Simulation summary

Compound; System; Theory; Remark; Result
H-substituted Rh(100) (one host atom replaced in the top layer); H sits at the side of the vacancy, whose formation is included; r2SCAN+rVV10 on rescaled rev-vdW-DF2 geometries; "the same calculation in rev-vdW-DF2 missed its lab check on pure metals; metastable, as the impurity lies lower away from the site"; "substitutional formation energy of H on the Rh site relative to ½ H₂(g) and bulk Rh 0.47 eV; impurity segregation energy, E(this site) − E(same site type 3.7 Å deep) -1.36 eV"
Bi4 cluster on Pt(111); unreacted with the surface; r2SCAN+rVV10; "this method missed its lab check; the program warned about an electronic state"; heaped or upright minus flat-lying energy difference 3.22 eV
carbon dangling bond back-bonded to three silicon atoms near the interface of SiO₂ on the polar basal faces of 4H-SiC (model #2); 0.8 Å into the 4H-SiC from interface 2, the C face, (000-1), of 4H-SiC against SiO2, total charge 0, reaction: C• + H2 → C-H + H; HSE06; "one path at one site in one model; the start is hardly a minimum; this method missed its lab check"; "forward reaction barrier 0.01 eV; total-energy change from initial to final state -0.15 eV"
amorphous mixed oxide of indium, gallium and zinc in the atomic proportions 2:3:1; "O atom (bonded to 1 Ga and 3 Zn; 3.55 Å from the defect) at an O vacancy with one H 4.2 Å away (charge -1; as H on metal; the missing O was bonded to 2 In and 2 Ga; the metals nearest to the vacant site are In at 1.6 Å, Zn at 1.8 Å, Ga at 1.9 Å, Ga at 3.1 Å and Ga at 3.6 Å)"; r2SCAN; "such values missed their lab check; a learned potential made the glass; it may ionize in a larger cell; metals trap two of the electrons, and in HSE06 such forms are almost never as stable as charge +1"; "nuclear quadrupole coupling constant C_Q of ¹⁷O -1.76 MHz; quadrupolar asymmetry 0.64"
hydroxylated (1̄11) surface of monoclinic HfO₂ with 2.3 terminal and 2.3 bridging OH groups per nm²; "N atom (in C12H29N3Ta; bonded to 2 C and Ta, and to Hf of the surface) of the adsorbed product of the step O-H* + Ta(NtBu)(NEt2)3 → O-Ta(NtBu)(NEt2)2* + HNEt2, coverage 0.76 per nm²"; PBEsol ΔSCF on r2SCAN+rVV10 geometries; "its lab check passed, but had no case like this; the product may have lower forms"; N 1s core ionization energy (relative to the vacuum level of the surface with no adsorbate, calibrated using one experimental peak) 403.08 eV
amorphous mixed oxide of indium, gallium and zinc in the atomic proportions 2:1:2; "O atom (neighbours Ga at 1.85 Å (which has 4 O), Ga at 1.85 Å (4 O), In at 2.31 Å (5 O); 2.44 Å from the defect) at an O vacancy (charge 0; the missing O was bonded to 2 In and 2 Ga; nearest metals In at 1.9 Å, Ga at 2.1 Å, Ga at 2.2 Å, In at 2.4 Å and Zn at 2.9 Å)"; r2SCAN; "such values missed their lab check; a learned potential made the glass; it may ionize in a larger cell"; "nuclear quadrupole coupling constant C_Q of ¹⁷O 5.32 MHz; quadrupolar asymmetry 0.52"
amorphous In-Zn oxide (In:Zn = 5:1); "O atom (bonded to 3 In and 1 Zn; 2.60 Å from the defect) at an O vacancy holding two H (charge 0; as two H on metals; the missing O was bonded to 3 In; nearest metals In at 2.0 Å, In at 2.3 Å, In at 2.5 Å, Zn at 2.9 Å and In at 3.4 Å)"; r2SCAN; "such values missed their lab check; a learned potential made the glass"; "nuclear quadrupole coupling constant C_Q of ¹⁷O 1.00 MHz; quadrupolar asymmetry 0.75"
amorphous mixed oxide of indium, gallium and zinc in the atomic proportions 4:1:1; "O atom (bonded to 2 In and 1 Ga; 2.73 Å from the defect) at an O vacancy (charge +2; the missing O was bonded to 4 In; nearest metals In at 2.0 Å, In at 2.3 Å, In at 2.5 Å, In at 2.6 Å and In at 3.1 Å)"; r2SCAN; "not checked against measurements; a learned potential made the glass; includes a lasting rearrangement of the glass; without the cell's charged background, about 0.2 eV higher per unit of positive charge; with the core hole its sign may differ"; "initial-state O 1s core-level binding energy shift relative to the O average in the defect-free film -0.22 eV; defect-induced initial-state shift in the O 1s binding energy of the same atom -0.18 eV"